With r²SCAN, we obtain for a nearest-neighbor N_O–Si_Al pair in rhombohedral LaAlO3 (charge +4, C1 symmetry, further mode above the host's phonon bands: the only one, largest on an O with 2 Al and 3 La as neighbours) a harmonic wavenumber of 836 cm-1.